{"formula": "zirconium disilicide (ZrSi₂)", "sg": "Cmcm", "case": "Sc diffusing by the vacancy mechanism, on Zr's site, paired with a Zr vacancy, axes c < a < b", "xc": "r2SCAN", "Bader charge of Sc (at the transition state) [e]": 1.46, "magnetic moment of Sc (at the transition state) [μB]": 0, "relaxation volume (at the transition state) [Å³]": 3.8, "shortest Sc-Si distance (at the transition state) [Å]": 2.70}